Zn3S2Se (space group P3m1, trigonal) / GGA-PBEsol / lattice constant a 3.848 angstrom / c 18.91 angstrom / density 4.647 g/cm3 / average nearest-neighbour interatomic distance 2.335 angstrom / minimum first-shell coordination distance d_min of S 2.311 angstrom / distance from S to its farthest first-shell neighbor 2.341 angstrom
CuSbTe2 (copper antimony ditelluride) (space group R3m, rhombohedral) / GGA-PBE (remark: doubtful) / lattice constant a 4.429 angstrom / c 23.06 angstrom